{"compound": "a-InGaZnO4 (cooling rate 270 K/ps)", "system": "O atom (bonded to 1 Ga and 1 Zn; to 1 In, 1 Ga and 1 Zn without the defect; 1.47 Å from the defect) at interstitial H (charge -1; as a hydroxyl; nearest metals Ga at 2.2 Å, In at 2.6 Å, In at 2.6 Å, Zn at 2.9 Å and In at 3.4 Å)", "method": "r²SCAN", "remark": "such values missed their lab check; a learned potential made the glass; it may ionize in a larger cell; metals trap two of the electrons, and in HSE06 such forms are almost never as stable as charge +1", "quadrupole coupling C_Q of ¹⁷O [MHz]": 4.02, "field-gradient asymmetry η": 0.66}
{"compound": "α-cristobalite SiO2(101) with 4.9 single silanols per nm²", "system": "reaction Zr-O-H* + HfCl4 → Zr-O-HfCl3* + HCl (next cycle's ligand exchange; following O-H* + ZrCl4 → O-ZrCl3* + HCl and then O-ZrCl3* + H2O → O-ZrCl2(OH)* + HCl and then O-ZrCl2(OH)* + H2O → O-ZrCl(OH)2* + HCl and then O-ZrCl(OH)2* + H2O → O-Zr(OH)3* + HCl; the grafted Zr is bonded to one O and one OH of the surface), 1.63 nm² cell", "method": "RPBE//r2SCAN+rVV10", "remark": "not checked against measurements", "adsorption energy before reaction (negative if bound) [eV]": -0.71, "reaction energy (from the separated reactants to the separated products) [eV]": 0.05, "reaction energy (from the separated reactants to the separated products, at the best site found) [eV]": -0.03, "reaction energy (from the separated reactants to the adsorbed products, before desorption) [eV]": 0.33, "desorption energy of the gaseous product [eV]": -0.27}
{"compound": "SiHN(CH3)2 adsorbed on the (010) surface of NiSi with mixed Ni/Si termination (lattice parameters b < a < c)", "method": "optB88-vdW//rev-vdW-DF2", "remark": "the same calculation in rev-vdW-DF2 missed its lab check", "formation energy (against CH4(g), NH3(g), SiH4(g) and H2(g)) [eV]": -0.27}
{"compound": "GeSi", "space_group": "F-43m, #216", "system": "lattice Ge atom given an initial recoil energy, 4-fold coordinated by Si, 144 atoms in the cell, 0 K, knock-on direction ≈3° from [-1-1-1] and 3° from an outward bond vector, Si atom 2.4 Å ahead and 0.1 Å off that line", "method": "r2SCAN molecular dynamics", "remark": "not checked against measurements; from the kinematics of one head-on collision with a free atom", "minimum Xe ion energy to give the threshold recoil (for any lasting damage) [eV]": 12.4, "minimum electron energy to give the threshold recoil (for any lasting damage) [keV]": 293}
{"compound": "elementary step TiI4* + SiH3* → TiI3* + SiH3I* on Si-terminated C54-TiSi2(111)", "method": "r2SCAN+rVV10//rev-vdW-DF2", "remark": "the same calculation in rev-vdW-DF2 missed its lab check", "activation barrier from the separately adsorbed reactants [eV]": 0.41}
{"compound": "pair of neutral Hf and Re atoms in vacuum", "system": "state: lowest found, energy reference: free atoms", "method": "scalar-relativistic r2SCAN", "remark": "not checked against measurements", "interaction energy (1 Å apart) [eV]": 258.6}
{"compound": "surface-fluorinated bixbyite Y2O3(111) (F coverage: 3.1 atoms/nm²)", "system": "top Y atom (originally bonded to 3 O and 3 F) carrying 2 CH3 (the surface has 2 F fewer), surface unit cell of 1.94 nm²", "method": "r2SCAN+rVV10", "remark": "a state may be metastable", "Bader charge of the Y atom [e]": 2.18, "total Bader charge of the ligands [e]": -1.50, "outward displacement of the Y atom [Å]": 0.01, "length of the Y atom's shortest bond to the surface [Å]": 2.18, "number of the Y atom's remaining bonds to the surface": 4}
{"compound": "hydroxylated monoclinic HfO2(-111), with 2.3 terminal OH and 2.3 bridging OH per nm²", "system": "surface O atom (bonded to H and 2 Hf; 0.3 Å below the adsorbate-free surface's top heavy atom) beside the adsorbed product of the step O-H* + Ru(EtCp)2 → O-Ru(EtCp)* + EtCpH, coverage 0.76 per nm²", "method": "r2SCAN on r2SCAN+rVV10 geometries", "remark": "the product may have lower forms", "Bader charge of O (ground state) [e]": -1.31, "Bader charge of O (with the core hole, counting its charge) [e]": -0.81}
{"compound": "CF2 adsorbed on the clean GaN(10-10) surface", "system": "molecular adsorption, coverage 1.01 nm⁻²", "method": "r2SCAN+rVV10", "remark": "a bond of the surface opens", "deformation energy of the surface [eV]": 2.04, "deformation energy of the adsorbate [eV]": 0.18, "interaction energy of the deformed adsorbate and surface [eV]": -4.91, "nonlocal dispersion term of the adsorption energy [eV]": -0.19, "zero-point energy change on adsorption [eV]": 0.11, "highest harmonic wavenumber of the adsorbate [cm-1]": 1159}
{"compound": "the reaction SiCH3* + H* → CH4* + Si* on Si-terminated tetragonal WSi2(112)", "method": "harmonic transition-state theory on r2SCAN+rVV10//rev-vdW-DF2", "remark": "the same calculation in rev-vdW-DF2 missed its lab check on barriers", "log10 of the forward rate constant in s⁻¹ (200 °C, per site at unit coverages)": -12.7, "log10 of the forward rate constant in s⁻¹ (300 °C, per site at unit coverages)": -8.1, "log10 of the forward rate constant in s⁻¹ (400 °C, per site at unit coverages)": -4.9, "log10 of the backward rate constant in s⁻¹ (300 °C, per site at unit coverages)": -4.8}
{"compound": "the gas-phase reaction AlBr3(C2H4) → AlBr3 + C2H4", "method": "a collision-limit estimate on ωB97M-V//PBE0-D3(BJ)", "remark": "not checked against measurements", "log10 of an upper bound on the high-pressure rate constant in s⁻¹ (200 °C)": 11.3, "log10 of an upper bound on the high-pressure rate constant in s⁻¹ (300 °C)": 12.3, "log10 of an upper bound on the high-pressure rate constant in s⁻¹ (400 °C)": 13.0}
{"compound": "α-tungsten monocarbide", "method": "RPBE", "remark": "not checked against measurements", "ballistic conductance per area (across the (0001) plane) [×10¹⁵ S/m²]": 0.231, "ballistic conductance per area (across the (10-10) plane) [×10¹⁵ S/m²]": 0.277, "ballistic conductance per area (across the (11-20) plane) [×10¹⁵ S/m²]": 0.277, "ballistic conductance per area (across the (10-11) plane) [×10¹⁵ S/m²]": 0.281, "ballistic conductance per area (mean over all planes) [×10¹⁵ S/m²]": 0.276}
{"compound": "Si(100)(2×1) with two H atoms per dimer (one on each Si)", "system": "etch step (*Si)SiH3 → *SiH + SiH2(g) (SiH2 leaving; once the site has reacted with 2 H2), 1.18 nm² supercell", "method": "rev-vdW-DF2//r2SCAN+rVV10", "remark": "r2SCAN+rVV10 missed its lab check on desorption; may include the relief of strain in an etched pit", "reaction energy (to the separated products) [eV]": 2.60}
{"compound": "gas-phase dissociative ionization e⁻ + ZrCl3(NMe2) → ZrCl3 + NMe2⁺ + 2 e⁻", "method": "B2GP-PLYP-D3(BJ)//ωB97X-D3(BJ)", "remark": "not checked against measurements; a ground state's spin is unsure; the ion is taken intact, though it has a lower isomer", "thermochemical threshold energy at 0 K [eV]": 12.81}
{"compound": "gas-phase reaction SiMe3(NHSiMe3) → SiMe3 + NHSiMe3", "method": "a collision-limit estimate on ωB97M(2)//PBE0-D3(BJ)", "remark": "not checked against measurements", "log10 of an upper bound on the high-pressure rate constant in s⁻¹ (200 °C)": -33.6, "log10 of an upper bound on the high-pressure rate constant in s⁻¹ (300 °C)": -24.2, "log10 of an upper bound on the high-pressure rate constant in s⁻¹ (400 °C)": -17.6}
{"compound": "gas-phase reaction MoEt6 + H2O → MoEt5(OH) + C2H6", "method": "PBE0-D3(BJ)", "remark": "not checked against measurements; the barrier from the reactants' complex may be much higher", "activation enthalpy at 298 K (one step, from separated reactants) [kJ/mol]": 64.9, "activation entropy at 298 K and 1 bar (one step, from separated reactants) [J/(mol K)]": -159}
{"compound": "the Σ35 (513)[11-2] symmetric tilt grain boundary in rock-salt TiN", "method": "r²SCAN", "remark": "not checked against measurements", "grain boundary energy [J/m²]": 2.518, "excess volume per area [Å]": 0.58}
{"compound": "pair of neutral N and Hg atoms in vacuum", "system": "state: lowest found, energy reference: free atoms", "method": "scalar-relativistic LDA", "remark": "not checked against measurements", "interaction energy (1.8 Å apart) [eV]": 0.421, "interaction energy (2 Å apart) [eV]": -0.196, "interaction energy (2.2 Å apart) [eV]": -0.385, "interaction energy (2.4 Å apart) [eV]": -0.378}
{"compound": "the gas-phase dissociation BCl2(OtBu) → BCl2 + OtBu", "method": "PBE0-D3(BJ)//ωB97X-D3(BJ)", "remark": "not checked against measurements", "bond dissociation energy at 0 K [eV]": 5.60}
{"compound": "reaction Ni(iPr-amd)2* → Ni(CH3CH(CH3)NC(CH3)NC(CH3)CH3)(iPr-amd)* + H* on Ni-terminated δ-Ni2Si(100) (axes b < a < c)", "system": "iPr-amd: N,N'-diisopropylacetamidinate", "method": "harmonic transition-state theory on RPBE//rev-vdW-DF2", "remark": "the barrier may be too low, as DFT didn't follow the whole path; the reactant is unbound in this method, so this means little", "log10 of the forward rate constant in s⁻¹ (200 °C)": 2.2, "log10 of the forward rate constant in s⁻¹ (300 °C)": 4.0, "log10 of the forward rate constant in s⁻¹ (400 °C)": 5.3}
{"compound": "gas-phase dissociative ionization e⁻ + Rh(allyl)2 → Rh(allyl)⁺ + allyl + 2 e⁻", "method": "ωB97M-V//ωB97X-D3(BJ)", "remark": "not checked against measurements; unsure, as CCSD(T) disagrees", "thermochemical threshold energy at 0 K [eV]": 9.33}
{"compound": "reaction Mo((CH3)3CN)2Cl2* + AlH3* → Mo((CH3)3CN)2Cl* + AlH3Cl* on Mo(110)", "method": "optB88-vdW//rev-vdW-DF2", "remark": "this method puts whole depositions too far uphill; a bond is so stretched that an adsorbate may be little more than its pieces", "reaction energy (each species adsorbed separately) [eV]": 0.41}
{"compound": "ZnO:F (P63mc, [F] = 1.2×10²¹ cm⁻³, 2.78% of O sites)", "system": "periodically doped with neutral impurities, r2SCAN cell parameters from before doping, excluding SOC", "method": "r²SCAN", "remark": "not checked against measurements", "shift of the valence band edge on doping (aligned at the host's cores) [eV]": -0.019, "spectral weight kept by the valence band edge [%]": 92, "share of the valence band edge on F [%]": 0.1, "shift of the conduction band edge on doping (aligned at the host's cores) [eV]": -0.080, "spectral weight kept by the conduction band edge [%]": 99, "share of the conduction band edge on F [%]": 0.6}
{"compound": "gas-phase reaction RhCl(CO)2 + NH3 → Rh(NH2)(CO)2 + HCl", "method": "ωB97M-V//PBE0-D3(BJ)", "remark": "not checked against measurements", "reaction enthalpy at 298 K [kJ/mol]": 89.6, "Gibbs energy of reaction at 298 K and 1 bar [kJ/mol]": 91, "Gibbs energy of reaction at 500 K and 1 bar [kJ/mol]": 92, "Gibbs energy of reaction at 700 K and 1 bar [kJ/mol]": 92}
{"compound": "elementary step Co(CH2CHCH2)* → Co* + CH2CHCH2* on the Al/Co-terminated CoAl(110) slab", "method": "r2SCAN+rVV10//rev-vdW-DF2", "remark": "the same calculation in rev-vdW-DF2 missed its lab check; the energy of spin polarization is rev-vdW-DF2's; the program warned about an electronic state; the saddle has no imaginary mode on a rigid slab; may be too high, as its change with spin is borrowed; the slab's lower magnetic state isn't used", "activation barrier from the adsorbed reactant [eV]": 0.76}
{"compound": "gaseous SnF4(C2H4)⁺", "system": "doublet, in loosely held pieces, cation of: (ethylene)tetrafluorotin", "method": "ωB97X-D3(BJ)", "shortest Sn-F distance [Å]": 1.859, "shortest Sn-C distance [Å]": 3.711}
{"compound": "rutile-type TiO2", "system": "(001) thin film with 25% of the strain needed to lattice-match IrO2, P42/mnm structure, referred to ideal rutile axes a ≤ b", "method": "PBEsol", "remark": "not checked against measurements", "lattice constant a [Å]": 4.563, "lattice constant b [Å]": 4.563, "lattice constant c [Å]": 2.951, "volume per formula unit [Å³]": 30.72}
{"compound": "the Σ29 (423)[11-2] symmetric tilt grain boundary in rock-salt MgO", "method": "PBEsol", "remark": "not checked against measurements", "grain boundary energy [J/m²]": 2.268}
{"compound": "CuPd", "space_group": "Pm-3m", "system": "slip by [001] on (100)", "method": "PBEsol on r2SCAN geometries", "remark": "not checked against measurements", "unstable stacking fault energy (relaxed only along the normal) [mJ/m²]": 1385}
{"compound": "the gas-phase ion-pair formation e⁻ + FeO2 → FeO⁺ + O⁻ + e⁻", "method": "CCSD(T)//ωB97X-D3(BJ)", "remark": "not checked against measurements; some of this molecule's thresholds have a large triples correction; a ground state's spin is unsure", "thermochemical threshold energy at 0 K [eV]": 11.42}
{"compound": "vacancy of N beside a vacancy of N in free-standing monolayer h-BN", "method": "r2SCAN+rVV10+SOC", "remark": "the conduction band edge is a weakly bound state; such values missed their lab check", "transition level below conduction band (+2/+1) [eV]": 6.82, "transition level below conduction band (+1/0) [eV]": 4.85, "transition level below conduction band (0/-1) [eV]": 1.37}
{"compound": "lone molybdenum adatom on a pseudomorphic Rh monolayer film on Cu(111)", "method": "transition-state theory on r2SCAN+rVV10", "remark": "not checked against measurements; the program warned about an electronic state; the slab's magnetism may be an artefact; the added element's arrangement is assumed; the prefactor is assumed, and may be tenfold off", "rate per path of hopping in the easiest direction (25 °C) [s⁻¹]": 5.9e+07, "rate per path of hopping in the easiest direction (100 °C) [s⁻¹]": 7.6e+08, "rate per path of hopping in the easiest direction (250 °C) [s⁻¹]": 1.5e+10, "rate per path of hopping in the easiest direction (400 °C) [s⁻¹]": 8.4e+10}